First-principles data

## a-Ga2O3, O atom (neighbours Ga at 1.88 Å (which has 5 O), Ga at 1.90 Å (5 O), Ga at 1.95 Å (5 O); H at 2.21 Å; 2.21 Å from the defect) at interstitial H (charge 0; as H on metal; nearest metals Ga at 1.8 Å, Ga at 2.5 Å, Ga at 2.5 Å, Ga at 2.8 Å and Ga at 3.0 Å)
LAK on r2SCAN geometries results
remark: a learned potential made the glass; this form is never the stable one in HSE06
l = 0 component of the spin population in the atom's PAW augmentation sphere: 0.006 electrons
p spin population ρp inside the atom's PAW sphere: 0.060 electrons

## bare Si(100), with buckled dimers (p(2×2)), Ti atom (bonded to 4 O, and to 2 Si of the surface) of intact adsorbed Ti(OMe)4, coverage 0.85 per nm²
r2SCAN ΔSCF on r2SCAN+rVV10 geometries results
remark: not checked against measurements; less sure, as electrons probably drifted into a level that the hole pulls down; less sure for a transition metal in a compound
core-level Ti 2p3/2 binding-energy shift (relative to Ti bonded to 4 O in gaseous Ti(OMe)4): -0.80 eV
final-state (screening) part of the Ti 2p3/2 shift (relative to Ti bonded to 4 O in gaseous Ti(OMe)4): -3.22 eV

## amorphous In-Ga-Zn-O (In:Ga:Zn = 1:1:2), Zn atom (bonded to 5 O at 1.93 to 2.15 Å), melt-quench model no. 6, without defects
HSE06 on r2SCAN geometries results
remark: such values missed their lab check; a learned potential made the glass
⁶⁷Zn C_Q: -10.7 MHz

## gaseous Ti(C5Me5), name: (pentamethylcyclopentadienyl)titanium
r2SCAN-D4//ωB97X-D3(BJ) results
remark: not checked against measurements; a ground state's spin is unsure
VIE: 5.16 eV
IE_ad: 5.11 eV
vertical electron affinity EA_v: 0.29 eV
adiabatic electron affinity Eea: 0.32 eV
vertical detachment energy of the anion: 0.33 eV

## (0001) surface of β-Si3N4 bearing 6.0 NH2 and 6.0 NH per square nanometer, band of the bend of NH bonded to two Si (the 2nd highest in wavenumber of 4 such; one mode per cell) at the reacting site before the step N-HfCl3* + NH3 → N-HfCl2(NH2)* + HCl (earlier: HfCl4 binds at N-H and loses Cl as HCl), cell area 1.5 nm²
PBEsol results
remark: not checked against measurements; rough, from few k-points
infrared band strength per cell, summed over the two in-plane axes: 260 km/mol

## Mo3Al8 (space group C2/m), Mo monovacancy, Mo(4i), β = 101°
RPBE + dilute-defect thermodynamics results
remark: not checked against measurements
E_f,eff (low T, stoichiometric composition): 1.80 eV

## zinc-blende BP (space group F-43m), interstitial Al atom
r2SCAN with HSE06 band edges results
remark: a lower state may be missing; an unsure finite-size correction; such peaks were too low in GaN
vertical emission energy for radiative electron capture by the +3 state: 1.15 eV

## thermal ALD of RuAl on Al-terminated RuAl(100) from Ru(tmm)(CO)3, then AlH(CH3)2, doses: 10 Pa for 2 s then 100 Pa for 10 s, with 5 s purges, tmm: trimethylenemethane
a mean-field microkinetic model on rev-vdW-DF2 (worse than guessing on published processes) results
remark: this model missed its lab check; growth from the precursor alone may be false; the model has no sink for the precursor's carbon, so any that stays limits growth; unlimited, CVD-like growth from an endless supply of gas, off the film's composition, with solid C favoured; the co-reactant alone keeps depositing its own metal
net per-cycle Al growth at 400 °C: 1900 atoms/nm²
net per-cycle Ru growth at 400 °C: 0.88 atoms/nm²

## one added water molecule (whole or as two hydroxyls) in amorphous In-Ga oxide (In:Ga = 3:1), mean over sites beside voids
HISS results
remark: a learned potential made the glass; not checked against measurements, and a related check on crystals missed
E_2OH − E_molecule: -0.69 eV

## dissociative electron ionisation of an isolated FeF2(CO)3 molecule into FeF2(CO)2⁺, neutral CO and 2 outgoing electrons
PBE0-D3(BJ)//ωB97X-D3(BJ) results
remark: not checked against measurements; a ground state's spin is unsure
thermochemical reaction threshold ΔE(0 K): 9.35 eV

## bare Ir(111), Mo atom (in Cl3MoO; bonded to O and 3 Cl, and to 2 Ir of the surface) of reacted MoOCl4 (split into Cl3MoO (on Ir) and Cl (on Ir)), coverage 0.98 per nm²
r2SCAN on r2SCAN+rVV10 geometries results
remark: other products may be lower
ground-state q_Bader(Mo): 1.83 e
Bader charge of Mo with the core hole (hole charge included): 1.37 e
screening electrons gained by the adsorbate with the core hole (Bader count, which overstates charge transfer): 1.23

## otherwise H-covered (000-1) surface of 4H-SiC, reaction C2H4(g) → C2H4* (addition to dangling bonds; one C atom bonds to each site) at two neighbouring top atoms (bare C and bare C), 0.98 nm² surface cell
r2SCAN+rVV10 results
remark: not checked against measurements
reaction energy from separated reactants to product: -3.54 eV

## wurtzite AlN (space group P6_3mc), Fe at the Al position, uncharged, 5 unpaired e⁻
PBEsol results
on-site spring constant k_min of iron in the most compliant direction: 16.3 eV/Å²
on-site force constant of Fe along the intermediate principal axis: 17.8 eV/Å²
on-site IFC of Fe (stiffest axis): 17.8 eV/Å²

## InAl7N8 (space group Cm), Y on In's site, an ordered alloy, with the pure elements as reservoirs
r2SCAN with HSE06 band edges results
remark: not checked against measurements
defect formation enthalpy with the Fermi energy at midgap: -2.02 eV
defect charge state q (EF at midgap): 0.00 e

## Ge (space group Fd-3m), pure shear stress on the (110) plane in the [1-10] direction
r²SCAN results
deformation energy (1.4% strain in shear): 0.6 meV per atom
deformation energy (3.5% strain in shear): 3.5 meV per atom
deformation energy (7% strain in shear): 14.2 meV per atom
deformation energy (10.5% strain in shear): 31.7 meV per atom
deformation energy (14% strain in shear): 55.2 meV per atom
deformation energy (17.5% strain in shear): 84.0 meV per atom

## gaseous SCl, name: sulfur monochloride
binary-encounter-Bethe (BEB) theory on Hartree-Fock orbitals with an ωB97M-V threshold results
remark: not checked against measurements
total electron-impact ionization cross section at 70 eV: 6.54 Å²
total electron-impact ionization cross section at 100 eV: 6.21 Å²
total electron-impact ionization cross section at 200 eV: 4.73 Å²
total electron-impact ionization cross section at 500 eV: 2.68 Å²
total electron-impact ionization cross section at 1000 eV: 1.60 Å²

## rutile TiO2 with 1 Ta for Ti and 1 N for O in 8 formula units, lowest arrangement found, stress-free, space group Cm, the ideal rutile cell's axes a ≤ b, single domain at 0 K and fixed strain
LDA results
remark: the same calculation in r2SCAN+rVV10 missed its lab check; undoped rutile TiO2 comes out much too soft
dielectric constant along c between fields of ±1 MV/cm: 149
induced polarization at 1 MV/cm in the stiffer direction along the c axis: 12.27 μC/cm²
energy-storage density W at E = 1 MV/cm (E ∥ c, stiffer polarity): 5.83 J/cm³
induced polarization at 1 MV/cm in the softer direction along the c axis: 14.02 μC/cm²
dielectric energy storage density at 1 MV/cm along the more polarizable of the +c and −c directions: 6.84 J/cm³

## amorphous InGaZnO4 with 6.9 OH per nm², etch step *Ga + *OH + HI(g) → *Ga-I + H2O(g) (HI turning OH into H2O, with its I going to Ga), 1.16 nm² cell
HSE06-D3(BJ)//r2SCAN+rVV10 results
remark: not checked against measurements; no saddle was found; one patch of a glass that a learned potential made; the barrier from the intact adsorbed state is unknown; the surface is metastable, as it has a lower form
largest cumulative energy rise from any state to a later one on the reaction and desorption pathway: 0.67 eV

## HfO2 in the tetragonal P42/nmc phase with 6.25% cerium substitution on the cation sublattice, coherent with the (001) plane of the polar phase at -3% biaxial strain, in its own most stable orientation, one SQS supercell (Hf30Ce2O64)
r2SCAN+rVV10 results
remark: this method missed its lab check
total energy difference with respect to the Pca2_1 ferroelectric film: 32.1 meV per formula unit

## m-phase Hf0.5Zr0.5O2 (P21/c), Sn dopant at 6.25% of cation sites, non-charge-compensated O vacancies at 1.56% of O sites, stress-free, Hf15Zr15Sn2O63 SQS supercell, one configuration
r2SCAN+rVV10 results
remark: not checked against measurements
calculated energy gap (counting any defect levels): 2.85 eV

## surface step AlCl* + H* → Al* + HCl* on the Al/Ir-terminated IrAl(110) surface
optB88-vdW//rev-vdW-DF2 results
remark: this method puts whole depositions too far uphill
reaction energy for separately adsorbed reactants and products: 2.41 eV

## N at the Σ13 (31-40)[0001] symmetric tilt grain boundary in hcp Ru, one solute atom per 0.83 nm²
r²SCAN results
remark: not checked against measurements; the host has moments that may be an artifact
free surface segregation energy of an interstitial solute relative to bulk Ru, solute left in place on cleaving (< 0 when bound): -2.53 eV

## W (110), bare, reaction 2 SiC4H11O3* → SiC4H10O3* + C4H10 + SiH2O3* at a full inhibitor layer of butyltrihydroxysilane (bound by Si(nBu)(OH)3 → SiC4H11O3* + ½ H2; 5.4 per nm²), 1.48 nm² supercell
r2SCAN+rVV10 results
remark: other bonds change too
Si–C separation at the saddle point for the bond that breaks: 2.22 angstrom
lower bound on ν_imag of the transition state: 1246 cm⁻¹
ZPE correction to the barrier: -0.16 eV

## m-HfO2, Ir at the Hf position, net magnetization 0 μB (q = +1), 1 μB (q = 0)
r²SCAN results
remark: the spin is unsure; a lower electronic state was found; from an extrapolated curve; such barriers missed their lab check, and real ones can be far lower
electron capture barrier Eb (classical, CCD, initial charge state q = +1): 1.58 eV